Calculated properties

PBEsol on r2SCAN+rVV10 geometries run on (B, Ta) co-doped rutile TiO2 with 1 B and 1 Ta on Ti sites in 16 formula units, lowest-energy config. found, stress = 0, SG P1, ideal rutile axes, a ≤ b (remark: not checked against measurements; the rutile cell can't hold a distortion that may lower it) finished: mean B Born charge Z* parallel to a = 3.16 e, avg. B Born effective charge (BEC, bb component) = 1.53 e, mean Born effective charge Z*cc of B = 3.73 e, mean O Born charge Z* parallel to a = -2.91 e, avg. O Born effective charge (BEC, bb component) = -2.92 e, mean Born effective charge Z*cc of O = -3.50 e